First-principles data

Calculations on Au2LaBa [Pmn2_1, No. 31] with r²SCAN yield a Ba 5d partial density of states at the Fermi level per eV per Ba atom of 0.92, a La 5d partial density of states at the Fermi level per eV per La atom of 1.41, a La 4f partial density of states at the Fermi level per eV per La atom of 0.14 and an Au 5d partial density of states at the Fermi level per eV per Au atom of 0.052.